DFT results

Q: What does hybrid DFT (HSE06) give for hexagonal W3GaC2 (P6_3/mmc, no. 194) ((0001) plane strained biaxially by -2.4%)?
A: The theoretical band gap is 0.0 eV.

Task: estimate the HLE17 result for hexagonal boron phosphide (P6_3/mmc, no. 194) ((0001) plane strained biaxially by +1.5%).
Answer: theoretical band gap 1.3 eV
Experimentally, unstrained BP (adamantine, F-43m) has a band gap of 2.0 eV (300 K).

Task: estimate the DFT (r2SCAN) result for monoclinic Ru3Si4 (C2/m, no. 12).
Answer: theoretical band gap 0.0 eV

Q: What does hybrid DFT (HSE06) give for cubic LiTaRhTl (F-43m, no. 216)?
A: The theoretical band gap is 1.6 eV.

Task: estimate the hybrid DFT (HSE06) result for Ti3Mo4 (I4/mmm) (+0.8% biaxial strain in the (001) plane).
Answer: theoretical band gap 0.0 eV

Q: What does hybrid DFT (HSE06) give for orthorhombic MgNiZn10 (Imm2, no. 44) (using the NiPdZn10 cell parameters)?
A: The theoretical band gap is 0.0 eV.

Task: estimate the HSE03 result for hexagonal IrGa (P6_3/mmc, no. 194).
Answer: theoretical band gap 0.0 eV

Task: estimate the DFT (r2SCAN) result for CsGeO6Cl (P312) (-0.8% uniaxial strain along [11-20]).
Answer: theoretical band gap 2.4 eV

Q: What does DFT (r2SCAN) give for WMoPt2 (Cmmm)?
A: The theoretical band gap is 0.0 eV.

Task: estimate the hybrid DFT (HSE06) result for triclinic Au4Ag3CdIn (P-1, no. 2) (ordered P-1 structure with 100% unlike-atom pairs).
Answer: theoretical band gap 0.0 eV

Q: What does LMBJ give for TiMo2S8 (P-3m1) (at 2 GPa)?
A: The theoretical band gap is 0.3 eV.

Q: What does DFT (PBEsol) give for tetragonal PrMnTiSn2 (I-4m2, no. 119) (remark: doubtful)?
A: The theoretical band gap is 0.0 eV.